Relaxed structures from a DFT study of Au on Hf's site in HfZrO4 (P21)

They can include metastable forms and reference structures, such as a clean host or a free molecule. Learned potentials proposed many of the starting structures, and made any amorphous part.

A periodic cell (AuHf31O128Zr32, atomic moments summing to 0.9 μB), relaxed in r2SCAN:
192
Lattice="10.1016 -10.1551 -0.0009 -10.1016 -10.1551 0.0009 -10.097 0 -10.5312" pbc="T T T"
Hf -13.947 -15.265 -10.361
Hf -8.931 -15.204 -10.359
Hf -3.876 -10.15 -10.355
Hf -13.984 -10.145 -10.367
Hf -8.923 -10.139 -10.359
Hf -13.972 -5.072 -10.365
Hf -8.912 -5.047 -10.347
Au -18.883 -10.371 -10.249
O -7.909 -17.023 -9.822
O -2.823 -11.952 -9.83
O -12.951 -11.941 -9.831
O -7.894 -11.945 -9.833
O -12.949 -6.873 -9.831
O -7.906 -6.882 -9.845
O -2.842 -6.888 -9.824
O -7.9 -2.216 -9.82
O -5.238 -13.96 -9.338
O -10.293 -13.926 -9.326
O -15.352 -8.882 -9.317
O -10.3 -8.867 -9.337
O -5.256 -8.883 -9.334
O -10.32 -3.784 -9.294
O -5.217 -3.831 -9.333
O -15.356 -11.435 -9.156
O -0.1 -11.382 -9.151
O -0.363 -8.769 -9.17
O -5.236 -16.501 -9.134
O -10.27 -16.44 -9.131
O -10.278 -11.403 -9.129
O -5.226 -11.43 -9.128
O -5.223 -6.356 -9.12
O -10.283 -6.329 -9.136
O -7.962 -19.649 -8.625
O -12.984 -14.522 -8.604
O -7.939 -14.508 -8.605
O -2.902 -14.537 -8.605
O -2.945 -9.485 -8.572
O -13.001 -9.449 -8.612
O -7.941 -9.444 -8.607
O -7.968 -4.448 -8.554
Zr -8.972 -17.751 -8.084
Zr -13.959 -12.69 -8.07
Zr -8.914 -12.671 -8.065
Zr -3.853 -12.683 -8.063
Zr -13.966 -7.601 -8.068
Zr -8.913 -7.594 -8.071
Zr -3.856 -7.616 -8.06
Zr -8.907 -2.578 -7.982
Zr -11.28 -15.208 -7.724
Zr -6.24 -15.229 -7.738
Zr -16.293 -10.154 -7.717
Zr -11.285 -10.138 -7.737
Zr -6.227 -10.142 -7.737
Zr -1.182 -10.095 -7.713
Zr -11.291 -5.068 -7.734
Zr -6.211 -5.087 -7.722
O -7.215 -17.082 -7.201
O -12.254 -11.99 -7.188
O -7.202 -11.979 -7.186
O -2.118 -11.997 -7.217
O -12.256 -6.909 -7.196
O -7.196 -6.92 -7.186
O -2.156 -6.897 -7.176
O -7.192 -1.833 -7.193
O -4.87 -13.96 -6.679
O -9.912 -13.949 -6.663
O -14.955 -8.88 -6.663
O -9.918 -8.877 -6.69
O -4.871 -8.879 -6.66
O -4.86 -3.801 -6.665
O 0.21 -8.873 -6.616
O -9.922 -3.819 -6.639
O -9.905 -16.487 -6.468
O -4.858 -16.498 -6.471
O -14.947 -11.413 -6.475
O -9.905 -11.413 -6.463
O -4.838 -11.419 -6.469
O 0.201 -11.416 -6.463
O -9.903 -6.34 -6.466
O -4.852 -6.339 -6.451
O -7.248 -14.494 -5.965
O -2.204 -14.481 -5.97
O -12.302 -9.411 -5.973
O -7.246 -9.412 -5.964
O -2.2 -9.393 -5.96
O 2.855 -9.421 -5.998
O -7.25 -4.325 -5.959
O -2.194 -4.327 -5.953
Hf -6.229 -17.766 -5.448
Hf -11.266 -12.683 -5.427
Hf -6.211 -12.693 -5.446
Hf -1.172 -12.686 -5.433
Hf -11.27 -7.61 -5.441
Hf -6.223 -7.614 -5.427
Hf -1.168 -7.597 -5.422
Hf -6.212 -2.539 -5.428
Hf -8.924 -15.224 -5.095
Hf -3.874 -15.232 -5.102
Hf -13.971 -10.144 -5.088
Hf -8.924 -10.146 -5.105
Hf -3.884 -10.139 -5.096
Hf 1.174 -10.141 -5.091
Hf -8.923 -5.081 -5.081
Hf -3.867 -5.075 -5.085
O -2.848 -17.028 -4.573
O -7.882 -11.949 -4.564
O -2.843 -11.937 -4.579
O 2.212 -11.948 -4.571
O -7.894 -6.866 -4.569
O 2.2 -6.872 -4.572
O -2.838 -1.786 -4.558
O -2.85 -6.873 -4.549
O -5.239 -13.958 -4.074
O -0.188 -13.948 -4.061
O -10.285 -8.879 -4.115
O -5.249 -8.879 -4.06
O 4.849 -8.883 -4.076
O -5.234 -3.801 -4.059
O -0.184 -3.792 -4.06
O -0.204 -8.871 -4.048
O -5.225 -16.503 -3.872
O -0.188 -16.49 -3.861
O -10.268 -11.413 -3.852
O -5.227 -11.422 -3.875
O -0.174 -11.409 -3.866
O 4.883 -11.421 -3.863
O -0.18 -6.331 -3.861
O -5.226 -6.342 -3.847
O -2.884 -14.516 -3.357
O 2.161 -9.443 -3.353
O -2.892 -19.585 -3.349
O -7.94 -14.525 -3.341
O 2.161 -14.522 -3.335
O -7.954 -9.453 -3.335
O -2.903 -9.446 -3.336
O -2.881 -4.36 -3.336
Zr -3.863 -17.755 -2.792
Zr -8.891 -12.672 -2.807
Zr -3.846 -12.681 -2.818
Zr 1.188 -12.674 -2.799
Zr -8.933 -7.598 -2.79
Zr -3.873 -7.611 -2.782
Zr 1.184 -7.6 -2.798
Zr -3.846 -2.524 -2.79
Zr -6.229 -15.243 -2.481
Zr -1.181 -15.212 -2.456
Zr -6.252 -10.171 -2.48
Zr -11.278 -10.11 -2.476
Zr -1.182 -10.133 -2.467
Zr 3.873 -10.142 -2.471
Zr -6.234 -5.072 -2.457
Zr -1.169 -5.049 -2.457
O -2.189 -17.014 -1.909
O -7.17 -12.026 -1.915
O -2.141 -11.982 -1.933
O 2.903 -11.984 -1.926
O -7.211 -6.918 -1.909
O -2.157 -6.89 -1.921
O 2.905 -6.933 -1.943
O -2.102 -1.837 -1.922
O -10.063 -8.762 -1.525
O -4.843 -13.976 -1.42
O 0.186 -13.933 -1.397
O -4.927 -8.89 -1.395
O 0.177 -8.864 -1.4
O 5.229 -8.885 -1.409
O -4.859 -3.808 -1.405
O 0.2 -3.768 -1.389
O -4.859 -16.504 -1.198
O 0.199 -16.457 -1.193
O -9.836 -11.35 -1.188
O -4.81 -11.427 -1.228
O 0.199 -11.398 -1.201
O 5.263 -11.425 -1.201
O -4.859 -6.351 -1.187
O 0.205 -6.314 -1.197
O -2.197 -14.471 -0.692
O 2.857 -14.488 -0.696
O -7.259 -9.471 -0.679
O -2.221 -9.393 -0.709
O 2.847 -9.416 -0.707
O 7.88 -9.415 -0.692
O 2.896 -4.417 -0.703
O -2.19 -4.322 -0.692
Hf -1.152 -17.788 -0.173
Hf -6.131 -12.754 -0.215
Hf -1.169 -12.673 -0.171
Hf 3.882 -12.69 -0.17
Hf -1.168 -7.594 -0.172
Hf 3.874 -7.615 -0.172
Hf -1.157 -2.519 -0.17
Hf -6.249 -7.609 -0.147

A periodic cell (AuHf15O64Zr16, charge +1), relaxed in r2SCAN with forces of up to 0.26 eV/Å left:
96
Lattice="-0.0046 0 10.5321 10.0993 0 5.2652 -0.0023 10.1551 5.266" pbc="T T T"
O 2.109 0.651 1.895
Zr 1.126 2.565 2.457
O 2.879 3.221 3.319
O 0.174 1.294 3.9
O 5.227 1.275 3.869
O 0.182 6.392 3.864
O 0.189 3.846 4.055
O 2.823 0.747 4.511
O 7.879 0.75 4.568
O 2.858 5.807 4.556
Hf 3.852 2.552 5.089
Hf 1.151 0.028 5.44
Hf 6.211 0.022 5.434
Hf 1.168 5.11 5.436
O 2.191 3.313 5.966
O 7.233 3.265 5.978
O 2.186 8.222 5.96
O 4.819 1.274 6.452
O 4.877 6.343 6.452
O 9.783 1.343 6.573
O 4.861 3.808 6.68
O 2.14 0.727 7.179
O 7.141 0.686 7.214
O 2.166 5.84 7.176
O 7.214 5.803 7.181
Zr 6.212 2.54 7.744
Zr 1.159 2.569 7.742
Zr 6.248 7.626 7.717
Zr 1.16 7.606 7.818
Zr 8.885 0.066 8.087
Zr 3.869 5.08 8.062
Zr 8.914 5.11 8.061
Zr 3.901 10.154 8.079
O 2.869 3.253 8.626
O 7.925 3.27 8.609
O 2.891 8.325 8.595
O 7.992 8.318 8.589
O 0.115 1.337 9.095
O 5.125 1.265 9.136
O 5.231 6.35 9.112
O 0.172 6.354 9.146
O 0.176 3.839 9.325
O 5.224 3.807 9.34
O 0.182 8.91 9.335
O 5.251 8.895 9.304
O 7.852 0.785 9.816
O 2.836 5.83 9.818
O 7.896 5.827 9.835
O 2.821 0.658 9.861
Hf 8.899 7.613 10.348
Hf 3.845 2.556 10.387
Hf 8.916 2.58 10.364
Hf 3.879 7.614 10.353
Hf 6.192 0.021 10.701
Hf 1.162 5.083 10.699
Hf 6.213 5.076 10.696
O 2.169 3.278 11.239
O 7.234 3.287 11.24
O 2.21 8.379 11.225
O 7.248 8.365 11.215
O 4.82 1.274 11.748
O 9.873 1.297 11.729
O 4.847 6.349 11.719
O 9.888 6.395 11.756
O 4.845 3.806 11.926
O 9.905 3.846 11.924
O 4.859 8.882 11.912
O 9.941 8.935 11.892
O 2.149 5.794 12.444
O 7.189 5.787 12.448
O 7.177 0.71 12.453
Zr 6.22 2.555 13.005
Zr 1.201 7.63 12.974
Zr 6.245 7.631 12.977
Zr 8.906 0.056 13.329
Zr 3.848 5.073 13.319
Zr 8.891 5.096 13.331
Zr 3.834 10.136 13.29
O 7.986 8.315 13.829
O 7.914 3.271 13.882
O 2.911 8.3 13.875
O 5.234 6.344 14.377
O 5.219 3.814 14.598
O 0.234 8.95 14.612
O 5.282 8.884 14.563
O 7.888 5.834 15.101
Hf 8.924 2.542 15.627
Hf 3.962 7.582 15.572
Hf 8.911 7.632 15.636
Hf 6.233 5.051 15.968
Au 1.249 9.952 16.072
O 7.238 8.382 16.482
O 9.905 6.375 16.992
O 9.901 3.848 17.192
O 4.842 8.879 17.167
O 9.921 8.909 17.212

A periodic cell (AuHf15O64Zr16, charge +1), relaxed in r2SCAN with forces of up to 0.18 eV/Å left:
96
Lattice="-0.0046 0 10.5321 10.0993 0 5.2652 -0.0023 10.1551 5.266" pbc="T T T"
O 2.092 0.665 1.807
Zr 1.119 2.549 2.448
O 2.881 3.22 3.33
O 5.231 1.263 3.86
O 0.193 6.38 3.853
O 0.205 1.29 3.96
O 0.195 3.838 4.058
O 2.824 0.735 4.491
O 7.912 0.742 4.58
O 2.866 5.807 4.554
Hf 3.862 2.542 5.078
Hf 1.151 0.025 5.45
Hf 6.22 0.008 5.427
Hf 1.178 5.109 5.434
O 2.205 3.301 5.986
O 7.244 3.265 5.992
O 2.211 8.284 5.983
O 4.82 1.262 6.44
O 4.882 6.341 6.449
O 9.665 1.422 6.712
O 4.872 3.799 6.678
O 7.11 0.645 7.229
O 2.153 0.721 7.175
O 2.178 5.843 7.169
O 7.227 5.803 7.177
Zr 6.225 2.529 7.749
Zr 1.199 2.563 7.747
Zr 6.252 7.626 7.704
Zr 1.159 7.628 7.781
Zr 8.9 0.072 8.094
Zr 3.879 5.083 8.055
Zr 8.922 5.106 8.064
Zr 3.876 10.148 8.055
O 2.887 3.252 8.633
O 7.926 3.274 8.628
O 2.895 8.316 8.588
O 8.004 8.322 8.576
O 5.146 1.259 9.135
O 0.187 6.34 9.126
O 5.246 6.347 9.102
O 0.253 1.26 9.287
O 0.191 3.8 9.323
O 5.236 3.801 9.343
O 0.197 8.905 9.312
O 5.253 8.892 9.285
O 2.9 0.642 9.818
O 7.87 0.786 9.827
O 2.855 5.82 9.812
O 7.907 5.829 9.837
Hf 3.894 7.605 10.337
Hf 8.916 7.612 10.342
Hf 3.865 2.556 10.393
Hf 8.934 2.577 10.376
Hf 6.204 0.009 10.694
Hf 1.175 5.079 10.684
Hf 6.227 5.068 10.692
O 2.183 3.273 11.237
O 7.25 8.345 11.194
O 2.223 8.379 11.211
O 7.251 3.28 11.252
O 4.839 1.267 11.742
O 4.863 6.336 11.71
O 9.899 6.395 11.744
O 9.872 1.305 11.81
O 9.952 8.977 11.816
O 4.862 3.796 11.93
O 9.933 3.841 11.928
O 4.873 8.864 11.891
O 2.17 5.785 12.428
O 7.204 5.766 12.45
O 7.19 0.679 12.46
Zr 1.214 7.615 12.941
Zr 6.236 2.538 13.009
Zr 6.258 7.615 12.97
Zr 3.859 5.063 13.318
Zr 8.903 5.074 13.334
Zr 3.869 10.122 13.266
Zr 8.916 0.043 13.35
O 8.003 8.287 13.808
O 7.947 3.223 13.889
O 2.921 8.288 13.862
O 5.242 6.338 14.377
O 0.259 8.91 14.54
O 5.295 8.875 14.549
O 5.239 3.802 14.598
O 7.903 5.809 15.1
Hf 3.958 7.589 15.569
Hf 8.922 7.622 15.618
Hf 8.937 2.542 15.685
Au 1.278 9.966 15.916
Hf 6.235 5.053 15.97
O 7.244 8.363 16.462
O 9.922 6.378 16.975
O 9.93 3.878 17.189
O 4.854 8.876 17.156
O 9.919 8.913 17.187

A periodic cell (AuHf15O64Zr16, charge +1), relaxed in HSE06 with forces of up to 0.20 eV/Å left:
96
Lattice="-0.0046 0 10.5321 10.0993 0 5.2652 -0.0023 10.1551 5.266" pbc="T T T"
O 2.141 0.612 1.971
Zr 1.166 2.56 2.456
O 2.871 3.23 3.321
O 0.128 1.289 3.778
O 5.237 1.272 3.871
O 0.185 6.4 3.87
O 0.197 3.838 4.046
O 2.846 0.747 4.526
O 7.869 0.752 4.546
O 2.872 5.796 4.558
Hf 3.861 2.539 5.107
Hf 1.175 5.102 5.443
Hf 6.227 0.023 5.451
O 2.19 8.23 5.944
O 2.187 3.304 5.958
O 7.228 3.259 5.982
O 10.054 1.261 6.305
O 4.853 1.268 6.482
O 4.895 6.331 6.471
O 4.866 3.801 6.701
O 2.17 0.736 7.193
O 7.244 0.759 7.188
O 2.185 5.804 7.2
O 7.244 5.812 7.186
Zr 6.213 2.544 7.746
Zr 1.157 2.559 7.72
Zr 6.26 7.601 7.738
Zr 1.216 7.557 7.841
Zr 8.866 0.008 8.117
Zr 3.879 5.059 8.081
Zr 8.927 5.094 8.07
Zr 3.939 10.135 8.103
O 2.854 3.257 8.634
O 7.901 3.295 8.614
O 2.897 8.334 8.62
O 7.975 8.317 8.623
O 5.114 1.25 9.136
O 5.235 6.338 9.12
O 0.174 6.358 9.151
O 5.215 3.794 9.344
O 0.175 3.859 9.322
O 5.259 8.887 9.33
O 0.177 8.891 9.376
O 7.845 0.77 9.804
O 2.836 5.835 9.82
O 7.915 5.825 9.831
O 2.726 0.667 9.928
Hf 8.916 2.567 10.348
Hf 3.829 2.532 10.392
Hf 3.889 7.602 10.379
Hf 8.913 7.617 10.372
Hf 6.192 0.01 10.722
Hf 1.168 5.073 10.713
Hf 6.227 5.066 10.701
Hf 1.187 10.148 10.701
O 7.232 3.28 11.249
O 2.183 3.298 11.265
O 2.22 8.363 11.26
O 7.274 8.392 11.274
O 9.918 1.265 11.625
O 4.867 6.345 11.741
O 4.823 1.264 11.77
O 9.915 6.386 11.777
O 4.857 3.803 11.944
O 9.895 3.831 11.933
O 4.873 8.888 11.962
O 9.993 8.913 12
O 7.204 0.754 12.447
O 7.223 5.822 12.443
O 2.17 5.807 12.465
Zr 6.216 2.558 13.007
Zr 1.218 7.618 13.02
Zr 6.236 7.619 12.999
Zr 8.899 0.036 13.305
Zr 3.857 5.066 13.329
Zr 8.904 5.103 13.335
Zr 3.813 10.123 13.333
O 7.865 3.343 13.892
O 2.906 8.309 13.886
O 7.952 8.348 13.881
O 10.066 1.426 14.156
O 5.232 6.338 14.374
O 5.201 3.811 14.601
O 5.273 8.873 14.59
O 0.22 9.015 14.736
O 7.895 5.852 15.096
Hf 8.922 2.529 15.562
Hf 3.955 7.573 15.602
Hf 8.922 7.617 15.672
Hf 6.247 5.039 15.97
Au 1.233 9.942 16.226
O 7.259 8.395 16.534
O 9.918 6.345 17.023
O 9.888 3.785 17.218
O 4.865 8.866 17.212
O 9.956 8.883 17.278

A periodic cell (AuHf15O64Zr16, net moment 1 μB), relaxed in HSE06 with forces of up to 0.14 eV/Å left:
96
Lattice="-0.0046 0 10.5321 10.0993 0 5.2652 -0.0023 10.1551 5.266" pbc="T T T"
O 2.137 0.653 1.871
Zr 1.116 2.556 2.438
O 2.871 3.208 3.303
O 0.197 1.296 3.885
O 5.231 1.272 3.851
O 0.203 6.401 3.869
O 0.187 3.852 4.049
O 2.857 0.725 4.516
O 7.884 0.739 4.563
O 2.908 5.735 4.559
Hf 3.846 2.543 5.084
Hf 1.169 0.024 5.433
Hf 6.216 0.017 5.44
Hf 1.184 5.117 5.451
O 2.17 3.28 5.951
O 7.228 3.254 5.984
O 2.182 7.944 5.97
O 4.829 1.272 6.463
O 4.894 6.329 6.467
O 9.729 1.391 6.633
O 4.867 3.8 6.693
O 2.159 0.728 7.187
O 7.147 0.687 7.226
O 2.143 5.737 7.241
O 7.238 5.815 7.187
Zr 6.221 2.532 7.742
Zr 1.152 2.568 7.736
Zr 6.254 7.621 7.722
Zr 1.179 7.585 7.812
Zr 8.914 0.068 8.073
Zr 3.876 5.06 8.074
Zr 8.929 5.123 8.075
Zr 3.899 10.154 8.069
O 2.867 3.242 8.621
O 7.91 3.298 8.61
O 2.883 8.339 8.595
O 7.984 8.328 8.598
O 0.025 1.406 8.989
O 5.148 1.265 9.125
O 5.24 6.349 9.105
O 0.173 6.367 9.154
O 5.216 3.804 9.339
O 0.178 3.86 9.326
O 0.182 8.912 9.326
O 5.252 8.893 9.296
O 2.819 0.658 9.845
O 7.876 0.779 9.801
O 2.857 5.826 9.826
O 7.922 5.84 9.835
Hf 3.833 2.533 10.382
Hf 8.926 2.577 10.359
Hf 3.885 7.611 10.356
Hf 8.953 7.649 10.355
Hf 6.206 0.019 10.696
Hf 1.163 5.099 10.711
Hf 6.231 5.077 10.695
O 2.164 3.283 11.241
O 7.233 3.281 11.243
O 2.205 8.363 11.236
O 7.267 8.368 11.23
O 4.839 1.267 11.749
O 9.9 1.292 11.697
O 4.868 6.347 11.724
O 9.884 6.387 11.78
O 4.858 3.801 11.937
O 9.898 3.84 11.935
O 4.867 8.879 11.925
O 10.021 8.953 11.908
O 7.208 0.739 12.447
O 2.17 5.814 12.461
O 7.211 5.798 12.451
Zr 6.225 2.556 13.005
Zr 1.205 7.649 12.992
Zr 6.256 7.628 12.977
Zr 8.919 0.056 13.319
Zr 3.851 5.055 13.315
Zr 8.9 5.097 13.343
Zr 3.838 10.136 13.309
O 7.972 8.328 13.834
O 7.875 3.319 13.892
O 2.92 8.297 13.874
O 5.246 6.336 14.361
O 5.211 3.807 14.593
O 5.29 8.885 14.554
O 0.276 8.983 14.614
O 7.901 5.845 15.102
Hf 8.94 2.522 15.626
Hf 3.975 7.558 15.57
Hf 8.917 7.645 15.636
Hf 6.245 5.038 15.968
Au 1.323 9.927 16.076
O 7.237 8.383 16.502
O 9.916 6.397 17.018
O 9.92 3.882 17.208
O 4.842 8.874 17.175
O 9.932 8.918 17.222

A periodic cell (AuHf15O64Zr16, charge -1), relaxed in HSE06 with forces of up to 0.12 eV/Å left:
96
Lattice="-0.0046 0 10.5321 10.0993 0 5.2652 -0.0023 10.1551 5.266" pbc="T T T"
O 2.147 0.693 1.862
Zr 1.114 2.581 2.435
Zr 3.894 0.012 2.791
O 2.901 3.162 3.27
O 5.239 1.27 3.845
O 0.217 1.319 3.893
O 0.21 6.435 3.883
O 0.207 3.893 4.05
O 2.873 0.703 4.522
O 7.89 0.744 4.57
O 2.975 5.591 4.552
Hf 3.847 2.547 5.072
Hf 1.169 0.04 5.428
Hf 6.217 0.017 5.442
Hf 1.222 5.187 5.487
O 2.157 3.242 5.923
O 2.114 7.524 5.944
O 7.229 3.263 5.98
O 4.827 1.272 6.461
O 4.873 6.309 6.488
O 9.669 1.449 6.686
O 4.869 3.791 6.691
O 2.15 0.716 7.194
O 7.135 0.681 7.229
O 7.234 5.82 7.19
O 2.045 5.506 7.38
Zr 6.235 2.531 7.739
Zr 1.161 2.608 7.718
Zr 6.246 7.624 7.722
Zr 1.197 7.559 7.758
Zr 8.928 0.081 8.076
Zr 3.874 5.033 8.094
Zr 8.939 5.147 8.089
O 2.901 3.188 8.619
O 7.916 3.321 8.611
O 2.887 8.329 8.559
O 7.98 8.338 8.598
O 0.003 1.453 8.96
O 5.173 1.272 9.124
O 5.246 6.355 9.113
O 0.174 6.393 9.166
O 5.222 3.808 9.342
O 0.183 3.883 9.33
O 0.177 8.938 9.315
O 5.251 8.895 9.29
O 2.848 0.677 9.833
O 7.885 0.789 9.801
O 7.928 5.86 9.84
O 2.876 5.828 9.85
Hf 3.886 7.617 10.35
Hf 3.836 2.526 10.384
Hf 8.952 2.608 10.357
Hf 8.972 7.691 10.358
Hf 6.206 0.01 10.677
Hf 1.16 5.128 10.714
Hf 6.246 5.088 10.696
O 2.17 3.31 11.232
O 7.244 3.287 11.238
O 2.196 8.36 11.223
O 7.269 8.374 11.236
O 4.85 1.257 11.743
O 9.903 1.31 11.689
O 4.868 6.353 11.721
O 9.823 6.398 11.808
O 4.875 3.793 11.93
O 9.886 3.857 11.922
O 4.86 8.88 11.92
O 10.047 8.977 11.894
O 7.209 0.737 12.443
O 2.165 5.825 12.479
O 7.19 5.793 12.469
Zr 6.239 2.555 13.002
Zr 6.239 7.636 12.993
Zr 1.192 7.679 12.989
Zr 8.925 0.073 13.312
Zr 3.861 5.04 13.292
Zr 8.903 5.113 13.346
Zr 3.843 10.145 13.32
O 7.96 8.337 13.838
O 7.877 3.329 13.892
O 2.91 8.288 13.882
O 5.234 6.34 14.366
O 5.231 3.802 14.584
O 5.273 8.889 14.554
O 0.283 9.016 14.587
O 7.898 5.856 15.107
Hf 8.945 2.531 15.626
Hf 3.897 7.508 15.594
Hf 8.922 7.665 15.624
Hf 6.238 5.045 15.967
Au 1.344 9.972 16.06
O 7.227 8.383 16.502
O 9.909 6.423 17.029
O 9.928 3.917 17.205
O 4.808 8.861 17.167
O 9.92 8.939 17.204

A periodic cell (AuHf15O64Zr16, charge -2, net moment 1 μB), relaxed in HSE06 with forces of up to 0.17 eV/Å left:
96
Lattice="-0.0046 0 10.5321 10.0993 0 5.2652 -0.0023 10.1551 5.266" pbc="T T T"
O 2.213 0.802 1.968
Zr 1.147 2.57 2.439
Zr 3.873 0.031 2.785
O 2.908 3.2 3.298
O 5.24 1.28 3.847
O 0.228 1.314 3.897
O 0.202 6.4 3.879
O 0.209 3.878 4.06
O 2.9 0.704 4.577
O 7.888 0.739 4.57
O 2.975 5.606 4.559
Hf 3.856 2.553 5.079
Hf 1.175 0.04 5.425
Hf 6.215 0.01 5.436
Hf 1.218 5.182 5.489
O 2.165 3.243 5.932
O 2.087 7.534 5.922
O 7.241 3.269 5.97
O 4.842 1.283 6.473
O 4.855 6.315 6.485
O 9.69 1.439 6.678
O 4.878 3.8 6.686
O 2.145 0.707 7.207
O 7.153 0.672 7.216
O 7.22 5.808 7.195
O 2.048 5.515 7.374
Zr 6.253 2.535 7.732
Zr 1.167 2.593 7.723
Zr 1.156 7.577 7.731
Zr 6.222 7.632 7.722
Zr 3.862 0.019 8.075
Zr 8.948 0.062 8.056
Zr 3.866 5.042 8.093
Zr 8.935 5.129 8.086
O 2.909 3.205 8.609
O 7.934 3.3 8.605
O 2.862 8.337 8.551
O 7.917 8.329 8.602
O 0.012 1.436 8.966
O 5.263 1.292 9.12
O 5.233 6.363 9.114
O 0.163 6.394 9.158
O 5.234 3.821 9.336
O 0.195 3.876 9.334
O 0.178 8.935 9.311
O 5.234 8.895 9.295
O 2.963 0.742 9.8
O 7.916 0.763 9.811
O 2.874 5.835 9.85
O 7.921 5.842 9.835
Hf 3.868 7.633 10.348
Hf 3.853 2.527 10.372
Hf 8.96 2.587 10.36
Hf 8.967 7.685 10.36
Hf 6.22 0.017 10.67
Hf 1.164 5.136 10.72
Hf 6.242 5.092 10.7
O 2.197 3.34 11.236
O 7.25 3.285 11.231
O 2.176 8.354 11.223
O 7.237 8.353 11.227
O 4.88 1.272 11.74
O 9.912 1.299 11.697
O 4.857 6.358 11.719
O 9.814 6.353 11.793
O 4.894 3.805 11.942
O 9.896 3.836 11.931
O 4.852 8.887 11.917
O 9.939 8.895 11.939
O 7.212 0.724 12.444
O 2.158 5.826 12.486
O 7.185 5.79 12.474
Zr 6.25 2.55 13
Zr 6.229 7.643 12.988
Zr 1.161 7.687 12.998
Zr 8.928 0.047 13.32
Zr 3.856 5.05 13.297
Zr 8.904 5.1 13.341
O 7.895 3.314 13.885
O 2.894 8.302 13.88
O 7.931 8.331 13.857
O 5.228 6.354 14.371
O 0.183 8.936 14.509
O 5.247 3.807 14.584
O 5.262 8.901 14.551
O 7.903 5.843 15.108
Hf 8.958 2.519 15.628
Hf 3.877 7.53 15.587
Hf 8.912 7.67 15.618
Hf 6.237 5.055 15.964
Au 1.368 10.002 16.04
O 7.208 8.366 16.498
O 9.896 6.419 17.03
O 9.937 3.91 17.2
O 4.793 8.872 17.161
O 9.897 8.936 17.172

A periodic cell (AuHf15O64Zr16, charge -3), relaxed in HSE06 with forces of up to 0.20 eV/Å left:
96
Lattice="-0.0046 0 10.5321 10.0993 0 5.2652 -0.0023 10.1551 5.266" pbc="T T T"
O 2.223 0.878 2.113
Zr 1.16 2.541 2.445
Zr 3.847 0.042 2.786
O 2.871 3.281 3.374
O 5.227 1.299 3.845
O 0.203 1.282 3.895
O 0.218 6.332 3.88
O 0.175 3.815 4.097
O 2.912 0.712 4.631
O 7.862 0.727 4.567
O 2.934 5.686 4.604
Hf 3.863 2.557 5.093
Hf 1.161 0.006 5.389
Hf 6.203 0.008 5.434
Hf 1.194 5.056 5.488
O 2.127 7.897 5.922
O 2.188 3.204 6.009
O 7.237 3.244 5.983
O 4.829 1.292 6.503
O 4.886 6.351 6.458
O 9.734 1.391 6.646
O 4.888 3.822 6.698
O 2.13 0.574 7.171
O 7.147 0.669 7.22
O 2.133 5.728 7.248
O 7.228 5.797 7.203
Zr 6.251 2.535 7.74
Zr 1.121 7.621 7.711
Zr 6.228 7.648 7.731
Zr 1.273 2.447 7.849
Zr 8.963 0.031 8
Zr 3.877 5.141 8.056
Zr 8.93 5.096 8.091
O 7.931 3.271 8.614
O 2.893 3.453 8.604
O 7.868 8.346 8.624
O 2.85 8.367 8.559
O 5.212 1.283 9.143
O 0.164 6.363 9.124
O 5.238 6.394 9.12
O 5.277 3.855 9.331
O 0.165 8.904 9.28
O 5.217 8.911 9.314
O 0.207 3.821 9.371
O 2.675 1.258 9.461
O 7.901 0.755 9.813
O 7.923 5.837 9.83
O 2.87 5.869 9.842
Hf 3.884 2.655 10.343
Hf 8.951 2.528 10.391
Hf 3.85 7.653 10.351
Hf 8.998 7.681 10.359
Hf 6.22 0.03 10.689
Hf 1.172 5.119 10.717
Hf 6.26 5.123 10.716
O 7.265 3.307 11.249
O 2.13 8.314 11.18
O 7.213 8.343 11.218
O 2.234 3.379 11.276
O 4.835 1.309 11.7
O 9.931 1.258 11.707
O 9.875 6.292 11.743
O 4.861 6.379 11.722
O 4.839 8.917 11.916
O 9.954 3.771 12.009
O 4.906 3.851 11.97
O 9.82 8.798 11.98
O 7.197 0.744 12.439
O 2.14 5.786 12.482
O 7.225 5.809 12.475
Zr 6.239 2.563 13.009
Zr 6.232 7.646 12.973
Zr 1.138 7.653 12.982
Zr 3.83 5.085 13.334
Zr 8.932 5.051 13.338
Zr 3.851 10.151 13.337
O 2.984 8.13 13.726
O 7.88 3.308 13.901
O 7.886 8.323 13.888
O 10.067 1.381 14.245
O 5.254 6.346 14.376
O 0.124 8.839 14.415
O 5.241 3.816 14.598
O 5.24 8.915 14.555
O 7.922 5.806 15.117
Hf 8.962 2.479 15.647
Hf 3.909 7.558 15.575
Hf 8.9 7.645 15.606
Au 2.163 9.816 15.785
Hf 6.252 5.05 15.969
O 7.216 8.364 16.497
O 9.893 6.394 17.023
O 9.866 8.909 17.12
O 9.929 3.885 17.21
O 4.858 8.9 17.198
Zr 8.927 10.153 18.584
